First-principles data

## rhombohedral LaNiAuGa [R3m, no. 160]
PBEsol results
elastic constant C13: 74.37 GPa
elastic constant C33: 114.1 GPa
elastic constant C44: 25.04 GPa
Poisson's ratio (Hill average): 0.367
longitudinal speed of sound in a polycrystal: 3.677 km/s
transverse speed of sound in a polycrystal: 1.687 km/s

## rhombohedral CaZrP<sub>2</sub> [R-3m, no. 166]
PBEsol results
elastic constant C13: 58.99 GPa
elastic constant C33: 142.8 GPa
elastic constant C44: 72.33 GPa
Drude plasma energy (mean over directions): 2.748 eV
Drude plasma energy (in the basal plane): 2.913 eV
Drude plasma energy (along c): 2.387 eV

## tetragonal HfCdGa<sub>2</sub> [P4/mmm, no. 123]
PBEsol results
elastic constant C13: 70.07 GPa
elastic constant C33: 186.6 GPa
elastic constant C44: 47.52 GPa
Poisson's ratio (Hill average): 0.291
longitudinal speed of sound in a polycrystal: 4.147 km/s
transverse speed of sound in a polycrystal: 2.253 km/s

## tetragonal MgScHf [I4mm, no. 107]
PBEsol results
elastic constant C13: 47.31 GPa
elastic constant C33: 85.28 GPa
elastic constant C44: 56.22 GPa
Drude plasma energy (mean over directions): 2.818 eV
Drude plasma energy (in the basal plane): 3.093 eV
Drude plasma energy (along c): 2.168 eV

## Cu2ScGaSe4 [I-42m]
PBEsol results
elastic constant C13: 58.93 GPa
elastic constant C33: 78.63 GPa
elastic constant C44: 15.23 GPa
Poisson's ratio (Hill average): 0.420

## rhombohedral Na<sub>2</sub>ZnSnCl<sub>6</sub> [R3, no. 146]
PBEsol results
elastic constant C13: 24.08 GPa
elastic constant C33: 41.21 GPa
elastic constant C44: 10.72 GPa
Poisson's ratio (Hill average): 0.364
longitudinal speed of sound in a polycrystal: 3.785 km/s
transverse speed of sound in a polycrystal: 1.752 km/s

## trigonal AuMgBi [P3m1, no. 156]
HSE06 results
elastic constant C13: 29.07 GPa
elastic constant C33: 45.08 GPa
elastic constant C44: 1.65 GPa
Poisson's ratio (Hill average): 0.432
longitudinal speed of sound in a polycrystal: 2.279 km/s
transverse speed of sound in a polycrystal: 0.790 km/s

## rhombohedral LuH<sub>2</sub>Br [R-3m, no. 166]
rVV10 results
elastic constant C13: 10.61 GPa
elastic constant C33: 52.90 GPa
elastic constant C44: 9.80 GPa
Poisson's ratio (Hill average): 0.264

## trigonal BaMg<sub>2</sub>SbBi [P3m1, no. 156]
PBEsol results
elastic constant C13: 21.99 GPa
elastic constant C33: 64.33 GPa
elastic constant C44: 27.44 GPa
Poisson's ratio (Hill average): 0.235
longitudinal speed of sound in a polycrystal: 3.633 km/s
transverse speed of sound in a polycrystal: 2.139 km/s

## Ba2Mg2Sb2O [P63/mmc]
PBEsol results
elastic constant C13: 24.96 GPa
elastic constant C33: 66.93 GPa
elastic constant C44: 35.01 GPa
Poisson's ratio (Hill average): 0.246
longitudinal speed of sound in a polycrystal: 4.011 km/s
transverse speed of sound in a polycrystal: 2.327 km/s

## tetragonal Ti<sub>2</sub>MoAu [P4/mmm, no. 123]
PBEsol results
elastic constant C13: 125.2 GPa
elastic constant C33: 256.4 GPa
elastic constant C44: 34.93 GPa
Poisson's ratio (Hill average): 0.375
longitudinal speed of sound in a polycrystal: 4.838 km/s
transverse speed of sound in a polycrystal: 2.165 km/s

## Ti2WAl [P4/mmm]
PBEsol results
elastic constant C13: 108.0 GPa
elastic constant C33: 219.2 GPa
elastic constant C44: 87.78 GPa
Poisson's ratio (Hill average): 0.280
longitudinal speed of sound in a polycrystal: 5.674 km/s
transverse speed of sound in a polycrystal: 3.135 km/s

## trigonal Lu<sub>2</sub>Tl<sub>2</sub>SSe<sub>3</sub> [P3m1, no. 156]
PBEsol results
elastic constant C13: 30.83 GPa
elastic constant C33: 90.17 GPa
elastic constant C44: 27.11 GPa
Poisson's ratio (Hill average): 0.263
longitudinal speed of sound in a polycrystal: 3.188 km/s
transverse speed of sound in a polycrystal: 1.808 km/s

## tetragonal NbZn [P4/mmm, no. 123]
PBEsol results
elastic constant C13: 127.5 GPa
elastic constant C33: 208.0 GPa
elastic constant C44: 130.1 GPa
Drude plasma energy (mean over directions): 5.874 eV
Drude plasma energy (in the basal plane): 6.747 eV
Drude plasma energy (along c): 3.530 eV

## trigonal HfPt<sub>3</sub>S<sub>8</sub> [P-3m1, no. 164]
rVV10 results
elastic constant C13: 23.68 GPa
elastic constant C33: 37.31 GPa
elastic constant C44: 18.85 GPa
Poisson's ratio (Hill average): 0.235

## KAlSiO4 [I-4]
PBEsol results
elastic constant C13: 38.01 GPa
elastic constant C33: 87.56 GPa
elastic constant C44: 5.77 GPa
Poisson's ratio (Hill average): 0.354

## tetragonal SrHfPd<sub>2</sub> [P4/mmm, no. 123]
HSE06 results
elastic constant C13: 43.09 GPa
elastic constant C33: 128.2 GPa
elastic constant C44: 21.57 GPa
Poisson's ratio (Hill average): 0.315
longitudinal speed of sound in a polycrystal: 3.655 km/s
transverse speed of sound in a polycrystal: 1.898 km/s

## tetragonal VMnCd [I4mm, no. 107]
PBEsol results
elastic constant C13: 111.7 GPa
elastic constant C33: 186.9 GPa
elastic constant C44: 70.80 GPa
Poisson's ratio (Hill average): 0.292
longitudinal speed of sound in a polycrystal: 5.496 km/s
transverse speed of sound in a polycrystal: 2.981 km/s

## LaMn2AlGaC [P4mm]
PBEsol results
elastic constant C13: 77.89 GPa
elastic constant C33: 190.4 GPa
elastic constant C44: 113.5 GPa
largest spin moment on one atom: 0.869 μB
Poisson's ratio (Hill average): 0.208
longitudinal speed of sound in a polycrystal: 6.429 km/s

## Pb2TeBr2 [R-3m]
vdW-DF3-opt2 results
elastic constant C13: 15.29 GPa
elastic constant C33: 24.37 GPa
elastic constant C44: 12.16 GPa
Poisson's ratio (Hill average): 0.283

## Cu2SnCl6 [R3]
rVV10 results
elastic constant C13: 9.18 GPa
elastic constant C33: 30.37 GPa
elastic constant C44: 4.95 GPa
Poisson's ratio (Hill average): 0.322

## hexagonal KNbTe<sub>2</sub> [P6<sub>3</sub>/mmc, no. 194]
PBEsol results
elastic constant C13: 26.56 GPa
elastic constant C33: 95.75 GPa
elastic constant C44: 30.91 GPa
Poisson's ratio (Hill average): 0.235
longitudinal speed of sound in a polycrystal: 3.887 km/s
transverse speed of sound in a polycrystal: 2.288 km/s

## tetragonal CsGaF<sub>4</sub> [P4/mmm, no. 123]
PBEsol results
elastic constant C13: 25.73 GPa
elastic constant C33: 68.81 GPa
elastic constant C44: 16.69 GPa
Poisson's ratio (Hill average): 0.283
longitudinal speed of sound in a polycrystal: 4.508 km/s
transverse speed of sound in a polycrystal: 2.479 km/s

## tetragonal Ru<sub>2</sub>FePd<sub>5</sub> [I4/mmm, no. 139]
PBEsol results
remark: not the ground state
elastic constant C13: 188.3 GPa
elastic constant C33: 299.8 GPa
elastic constant C44: 130.9 GPa
largest spin moment on one atom: 3.283 μB
Poisson's ratio (Hill average): 0.312
longitudinal speed of sound in a polycrystal: 5.552 km/s